HSE06 hybrid DFT predicts that cobalt adatom on a free-standing trigonal-prismatic (2H) WS2 monolayer (remark: such sites, shapes and spins missed their lab check) has a Bader net charge on cobalt in charge state 0 of 0.45 e, a net spin magnetic moment (q = -1) of 0.0 μB, a nearest-neighbor Co–S distance in charge state -1 of 2.04 angstrom, a vertical distance of Co above the outermost atomic plane, charge -1 of 0.89 angstrom and a Bader net charge on cobalt in charge state -1 of 0.23 e. r2SCAN+rVV10 predicts that a top Co atom (originally bonded to 5 Cl) carrying 2 C2H5 (the surface has 2 Cl fewer) on CoCl2(10-14) (1.49 nm² cell) (remark: its electronic state is in doubt) has a net Bader charge on the Co atom of 0.98 e, an overall QTAIM (Bader) charge of the ligands of -0.29 e, a Co atom outward displacement of 0.08 angstrom, a smallest bond length linking the cobalt atom to the surface of 2.42 angstrom and a number of surface bonds retained by the Co atom of 3.